Sn2Ge3SiO12 in Cmm2, No. 35
functional: r2SCAN
formation enthalpy: -1.95 eV atom⁻¹

Ca3La3In2 in R-3m
functional: r2SCAN
magnetic moment: 0.00 μ_B/atom

LiSrFeAs2 in Cccm
functional: r2SCAN
formation enthalpy: -0.83 eV atom⁻¹

Li2Nb5Pd in P4/nmm, No. 129
functional: r2SCAN
average volume per atom: 17.5 Å³/atom